{"formula": "a single Cu adatom on Cu(111) under 3% of biaxial compression", "xc": "r2SCAN+rVV10", "remark": "this method missed its lab check on metal adatoms", "adsorption energy referenced to the isolated gas-phase atom (negative if bound) [eV]": -3.185}
{"formula": "Mo on Ru(0001)-supported pseudomorphic bilayer Re (one adatom)", "xc": "DFT (PBEsol)", "remark": "the same calculation in r2SCAN+rVV10 missed its lab check on metal adatoms; the added element's arrangement is assumed", "adsorption energy referenced to the isolated gas-phase atom (negative if bound) [eV]": -5.657}
{"formula": "a single In adatom on Mo(110)", "xc": "RPBE", "remark": "the same calculation in r2SCAN+rVV10 missed its lab check on metal adatoms", "adsorption energy referenced to the isolated gas-phase atom (negative if bound) [eV]": -2.558}